Compound & Case & Theory & Result \\
\hline
the intermediate in the aqueous cleavage of the Si-O bond of Si(CH2CH2CF3)(CH3)2-OSiH3 (a cluster model of a silylated oxide or low-k film) by water & 3 further explicit waters, in pure water, associative path; at this point: adduct & B3LYP-D4/C-PCM & distance between the central Si and the leaving O 1.849 Å \\
third intermediate in the aqueous cleavage of the Si-O bond of Si(NH2)3-OSiH3 (a cluster model of silicon oxynitride) by two HF & 3 further explicit waters, etchant at 1 mol/L, its parts already together, associative path; at this point: adduct & B3LYP-D4/C-PCM & distance between the central Si and the leaving O 1.742 Å \\
the second transition state in the aqueous cleavage of the Si-O bond of SiF3-OHf(OH)3 (a cluster model of a silicate of Hf) by H3PO4 & 3 further explicit waters, etchant at 1 mol/L, associative path; at this point: H transfer & B3LYP-D4/C-PCM & distance between the central Si and the leaving O 1.667 Å; imag. freq. (abs. value) 750 1/cm \\
intermediate in the aqueous cleavage of the Si-O bond of Si(OH)3-OC2H5 (a cluster model of deposited SiO2) by OH⁻ & 3 further explicit waters, etchant at 1 mol/L, associative path; at this point: adduct & B3LYP-D4/C-PCM & distance between the central Si and the leaving O 1.770 Å \\
the second transition state in the aqueous cleavage of the Si-O bond of SiF2-O in the ring SiF2O(SiH2O) (a cluster model of strained SiO2) by H3PO4 & 3 further explicit waters, etchant at 1 mol/L, associative path; at this point: 2 H transfers & B3LYP-D4/C-PCM & distance between the central Si and the leaving O 1.761 Å; imag. freq. (abs. value) 521 1/cm \\
the first transition state in the aqueous cleavage of the Si-O bond of Si(OSiH3)3-OSiH3 (a cluster model of SiO2) by water (helped by NH3) & 3 further explicit waters, etchant at 1 mol/L, associative path; at this point: Si-O forms and H transfer & B3LYP-D4/C-PCM & distance between the central Si and the leaving O 1.629 Å; imag. freq. (abs. value) 111 1/cm; Si···O distance for the bond being formed 2.223 Å; angle between the forming bond and the leaving-group bond 81 degrees \\
first intermediate of Si–O bond scission in SiF$_{3}$-OSi(OH)$_{3}$ (SiO$_{2}$ cluster model) by aqueous HF$_{2}$⁻ & 2 further explicit waters, etchant at 1 mol/L, associative path; at this point: adduct & B3LYP-D4/C-PCM & distance between the central Si and the leaving O 1.647 Å \\
the gas-phase protolysis Si(CH3)3(N(CH3)2) + CH3CH2OH → Si(CH3)2(N(CH3)2)(OCH2CH3) + CH4 & - & ωB97X-D3(BJ) & interatomic distance R(Si-O) of the newly created bond in the first product 1.66 Å; Mayer bond order between the newly bonded Si and O atoms in the first product 1.14; q$_{Hirshfeld}$(Si) in product 1 0.45 e; length of the new hydrogen–carbon bond in the second reaction product 1.10 Å; Mayer bond order between the newly bonded H and C atoms in the second product 1.00 \\
second transition state in the aqueous cleavage of the Si-O bond of Si(CH3)2(OH)-OSi(OH)3 (a cluster model of a low-k organosilicate) by F⁻ & 3 further explicit waters, etchant at 1 mol/L, associative path; at this point: Si-O breaks & B3LYP-D4/C-PCM & distance between the central Si and the leaving O 2.283 Å; imag. freq. (abs. value) 103 1/cm \\
third transition state in the aqueous cleavage of the Si-O bond of Si(CH3)2-O in the ring Si(CH3)2O(SiH2O) (a cluster model of a low-k organosilicate) by H3PO4 & 3 further explicit waters, etchant at 1 mol/L, associative path; at this point: Si-O breaks & B3LYP-D4/C-PCM & distance between the central Si and the leaving O 2.050 Å; imag. freq. (abs. value) 160 1/cm \\
fourth intermediate in the aqueous cleavage of the Si-O bond of SiF3-OSn(OH)3 (a cluster model of a silicate of Sn) by OH⁻ & 3 further explicit waters, etchant at 1 mol/L, associative path; at this point: adduct & B3LYP-D4/C-PCM & distance between the central Si and the leaving O 1.869 Å \\
third transition state (TS3) in the mechanism by which H$_{3}$PO$_{4}$ breaks the Si–O bond of Si(OSiH$_{3}$)$_{2}$(OCH$_{3}$)-OSiH$_{3}$ (a cluster representing SiO$_{2}$) in water & 3 further explicit waters, etchant at 1 mol/L, associative path; at this point: Si-O breaks & B3LYP-D4/C-PCM & distance between the central Si and the leaving O 2.160 Å; imag. freq. (abs. value) 65 1/cm \\
second transition state in the aqueous cleavage of the Si-O bond of Si(OH)3-OC(O)CH3 (a cluster model of deposited SiO2) by F⁻ & 3 further explicit waters, etchant at 1 mol/L, associative path; at this point: Si-O breaks & B3LYP-D4/C-PCM & distance between the central Si and the leaving O 2.253 Å; imag. freq. (abs. value) 141 1/cm \\
first transition state in the aqueous cleavage of the Si-O bond of Si(C2H5)(CH3)2-OSiH3 (a cluster model of a silylated oxide or low-k film) by OH⁻ & 3 further explicit waters, etchant at 1 mol/L, associative path; at this point: Si-O forms & B3LYP-D4/C-PCM & distance between the central Si and the leaving O 1.756 Å; imag. freq. (abs. value) 110 1/cm; Si···O distance for the bond being formed 2.388 Å; angle between the forming bond and the leaving-group bond 178 degrees \\
third transition state in the aqueous cleavage of the Si-O bond of Si(OH)2-O in the ring Si(OH)2O(SiH2O)3 (a cluster model of SiO2) by H2PO4⁻ & 3 further explicit waters, etchant at 1 mol/L, associative path; at this point: Si-O breaks & B3LYP-D4/C-PCM & distance between the central Si and the leaving O 2.208 Å; imag. freq. (abs. value) 79 1/cm \\
an intermediate of the gas-phase ligand exchange Cu(dmap)2 + SiH2Cl2 → CuH(dmap) + SiHCl2OCH(CH2N(CH3)2)(CH3) & doublet, with both the old and the new bonds; dmap: 1-dimethylamino-2-propoxide & ωB97X-D3(BJ) & Si-O bond distance (bond that forms during the reaction) 1.74 Å; Mayer bond order of the Si–O bond formed in the reaction 1.48 \\